r2SCAN+rVV10 gives PtIr6Sb6Te4S6 (space group P1, #1) a net spin moment of 0.00 μB per atom.

HSE06 predicts that BaCaHfO4 (space group Cmcm, #63) has a net spin moment of 0.00 μB per atom.